When gaseous Ru(MeCp)2 (name: bis(methylcyclopentadienyl)ruthenium) is calculated with B2GP-PLYP-D3(BJ)//ωB97X-D3(BJ), the ionization energy without geometry relaxation is 7.27 eV.